CaSc₂O₄ (calcium scandate) [Cmcm, no. 63], indium-for-calcium substitution (InCa), 1 in 6 by LAK (remark: doubtful: it includes the strain energy of another functional's geometry) => ΔE_sub 5.36 eV